Within r2SCAN, Mn2Pt5Ge (space group Pbam) is found to have a shear modulus of 72 GPa and a Young's modulus of 193 GPa.